CrB-type CaSi [Cmcm]; DFT (PBEsol); density of states within about 0.2 eV of the Fermi level 0.481 states/eV per atom
Ta$_2$VN$_3$(10-11) [P-62m, hexagonal], thickness t = 7.2 Å; r2SCAN meta-GGA; density of states within about 0.2 eV of the Fermi level 0.422 states/eV per atom
TaSn$_2$S$_3$Se$_3$ [Cm, monoclinic], 2D sheet, 1L; r2SCAN+D3(BJ)+SOC; density of states within about 0.2 eV of the Fermi level 0.188 states/eV per atom
AgCrTe$_2$(11-20) [P-3m1, trigonal], thickness t = 6.3 Å; DFT (PBEsol); density of states within about 0.2 eV of the Fermi level 0.290 states/eV per atom; spin polarisation near the Fermi level 78.64 %; largest spin moment on one atom 3.193 μB